Computed values

LaSrAsS (space group R3m, #160), sheared by +1.8% between the [11-20] and [0001] axes by r2SCAN -> calculated direct gap E_g,dir 1.306 eV
GaIn3Cd2O8 (space group R-3m, #166) by HSE06 -> calculated direct gap E_g,dir 2.599 eV
GaAl3Sb3As (space group Pmm2) by WC -> calculated direct gap E_g,dir 0.469 eV
YScSe3 (space group P21/m, #11) by r2SCAN -> calculated direct gap E_g,dir 1.379 eV
YAP (yttrium orthoaluminate), ε_biax = -2.4% in the (001) plane by LDA -> calculated direct gap E_g,dir 5.247 eV
HgPb3S3Se (space group R3m) by HISS -> calculated direct gap E_g,dir 1.187 eV, harmonic mean of the directional hole effective masses 0.431 m_0
In4CdP4Se (space group R3m, #160), sheared by +3.6% between the [1-100] and [11-20] axes by PBE0+SOC -> calculated direct gap E_g,dir 1.726 eV, E_strain 3.750 meV/atom, shearing stress (τ) 1.274 GPa
MgCaRb2F6 (space group Fm-3m, #225), external pressure of 1.5 GPa by HISS -> calculated direct gap E_g,dir 10.52 eV